Computed values

Compound & Space group & Case & Method & Remark & Result \\
\hline
zinc-blende ZnSe & F-43m & Ge on Zn's site, charge +2, atom: Zn with 4 Se at 2.42 to 2.57 Å, 4.1 Å from the defect & PBEsol ΔSCF on r2SCAN geometries & such values missed their lab check, which had only other elements & Zn 2p core-level binding energy shift from the defect-free crystal 0.70 eV \\
bare Ir(111) & - & O atom (bonded to 3 Ir of the surface) of the adsorbed product of the step RuO4 → RuO3* + O*, coverage 0.98 per nm² & r2SCAN+rVV10 & the product may have lower forms & distance from O to the nearest surface Ir atom 2.03 Å; largest O(adsorbate)–Ir(surface) bond distance 2.04 Å; height along the surface normal, measured from the adsorbate-free slab's topmost heavy atom 1.3 Å \\
ordered Hf₀.₅Zr₀.₅O₂ & #7 & Si–C complex (Si_Hf–C_O), polar orthorhombic phase, Hf and Zr in alternate (001) planes, charge -2, at a 4-fold site of O, C1 symmetry, local vibrational mode: the highest of 3 & HSE06 at r2SCAN's lattice & its lab check passed, but had no case like this; the structure may be metastable in r2SCAN & harmonic wavenumber 908 cm^-1 \\
gas-phase ligand-exchange reaction RuCl₄ + AlH(CH₃)₂ → RuHCl₃ + Al(CH₃)₂Cl & - & - & CCSD(T)//ωB97X-D3(BJ) & not checked against measurements; a ground state's spin is unsure & ΔH_rxn at 298 K -164.8 kJ/mol \\
monoclinic hafnium oxide & #14 & Sn–Sn complex (Sn_Hf–Sn_Hf), charge -1, spin 1/2, about C1 symmetry, nucleus: O with 3 Hf at 2.14 to 2.19 Å and 1 Sn at 2.30 Å, 2.3 Å from the atom with the most spin & HSE06 & this charge is never the stable one & ¹⁷O principal hyperfine coupling constant (smallest in magnitude) -96.1 MHz; ¹⁷O HFC principal value A_ii (second largest in magnitude) -96.5 MHz; ¹⁷O A-tensor eigenvalue of largest magnitude -136 MHz; core correction A_1c to the ¹⁷O Fermi-contact hyperfine coupling 9.56 MHz \\
monoclinic zirconia & - & Ir at the Zr position, charge +3, spin 2, about C1 symmetry, nucleus: O with 1 Ir at 1.88 Å and 2 Zr at 2.26 to 2.48 Å, 1.88 Å from the atom with the most spin & PBEsol on HSE06 geometries & not a gapped ground state in this method & ¹⁷O hyperfine coupling (A_xx + A_yy + A_zz)/3 -4.26 MHz; A_dip(¹⁷O) (A∥ = A_iso + 2A_dip) 7.87 MHz; oxygen-17 quadrupole coupling constant (QCC) -4.28 MHz; site spin magnetisation (Voronoi-cell integration) 0.409 electrons \\
C & Fd-3m & Au on C's site, charge +2, spin 1/2, about C3v symmetry, nucleus: C with 3 C at 1.50 Å and 1 Au at 1.89 Å, with the most spin & DD-PBE0 on HSE06 geometries & - & ¹³C isotropic hyperfine parameter a_iso 59.1 MHz; dipolar ¹³C hyperfine coupling constant T (A∥ = a_iso + 2T) 50.5 MHz; site spin magnetisation (Voronoi-cell integration) 0.398 electrons \\
hydroxylated (0001) surface of α-Al₂O₃, with terminal and bridging OH at 5.1 and 5.1 nm⁻² respectively & - & etch step *Al + *OH + HCl(g) + H2O(g) → *Al-Cl + H2O(g) + H2O(g) (HCl turning OH into H2O, with H2O as the proton's relay), 1.37 nm² surface cell & r2SCAN+rVV10 & the saddle covers only a later part of the step & μ_⊥(TS) − μ_⊥(initial surface) per cell, positive toward the vacuum 0.10 e Å \\
niobium cluster of 5 atoms on Ru(0001) precovered with a complete H layer in fcc threefold hollows & - & lowest-energy structure found, unreacted with the surface & PBEsol & the same calculation in r2SCAN+rVV10 missed its lab check; a larger cell may hold a lower, longer shape; rests on an intact structure that is metastable against reacting with the surface; the program warned about an electronic state & cluster binding energy per atom with respect to atoms in vacuum (> 0 if bound) 6.31 eV \\
F atom loss from gaseous CrOF₄ to form CrOF₃ & - & - & CCSD(T)//ωB97X-D3(BJ) & not checked against measurements; some of this molecule's thresholds have a large triples correction & bond dissociation energy (BDE) at 0 K 1.85 eV \\
amorphous In-Ga-Zn-O (In:Ga:Zn = 5:1:6) & - & In atom (bonded to 7 O; 3.95 Å from the defect) at an O vacancy with one H 2.5 Å away (charge -1; as H on metal; the missing O was bonded to 3 In; the metals nearest to the vacant site are In at 1.9 Å, In at 2.2 Å, In at 2.4 Å, In at 2.5 Å and Ga at 3.6 Å) & r2SCAN & not checked against measurements; a learned potential made the glass; it may ionize in a larger cell; metals trap two of the electrons, and in HSE06 such forms are almost never as stable as charge +1; includes a lasting rearrangement of the glass; without the cell's charged background, about 0.2 eV higher per unit of positive charge; with the core hole its sign may differ & initial-state ΔBE(In 1s) vs. the In mean in the defect-free film 0.24 eV; In 1s binding energy shift without final-state effects, relative to the same atom in the absence of the defect 0.04 eV \\
loss of one H atom from adsorbed C₂H₅ to the surface, forming C₂H₄* and H*, on Al-terminated NiAl(100) & - & - & optB88-vdW//rev-vdW-DF2 & the same calculation in rev-vdW-DF2 missed its lab check & activation barrier relative to the adsorbed reactant 1.07 eV \\